crystal, space group, case, observed, functional, result
intermetallic K4Ni7In2, "R-3m, No. 166", -, -, PBE, net magnetic moment μ 0.00 μ_B/atom
α-Si3N4, -, (0001) in-plane biaxial strain of -2.4%, "unstrained Si3N4 (α, P31c): density 3.2 g/cm³ (ceramic, hot pressed); unstrained Si3N4 (α, hexagonal, P31c): a = 7.8 Å", PBEsol, unit-cell parameter a 7.585 Å; lattice constant c 5.718 Å; theoretical density 3.271 g/cc; mean distance to the closest neighbouring atom 1.714 Å; shortest Si–X distance (X in the first shell) 1.705 Å; d_max from Si to its first coordination shell 1.741 Å